First-principles data

GW (G0W0@PBE) gives half-Heusler TiNiSi (biaxially strained by -3.6% in the (110) plane) a calculated E_g (direct) of 1.794 eV.
GFN1-xTB (tight binding) gives SiGe (space group No. 156) (remark: doubtful: the gap is so narrow that the bands may be crossed or inverted) a calculated E_g (direct) of 0.952 eV.